Simulation summary

Compound  Symmetry  Theory  Remark  net magnetization [Bohr magnetons per atom]
MgScZrN₃  P3m1, trigonal  r2SCAN  -  0.00
AgCoS₂  R3̄m, rhombohedral  r2SCAN+rVV10  -  0.00
Ta₂O₅  C2/m, monoclinic  r2SCAN  -  0.00
Ba2Y2S5  P21/m  HSE06  -  0.00
Ti₂OSe₂  P6₃/m, hexagonal  r2SCAN+rVV10  the magnetic order is undecided  0.00
ErZrSbO₅  Pca2₁, orthorhombic  r2SCAN+rVV10  4f moments left out  0.00
MgCdZnO₃  P4/nmm, tetragonal  r2SCAN  -  0.00
Lu2Zn2O5  P63/mmc  r2SCAN  -  0.00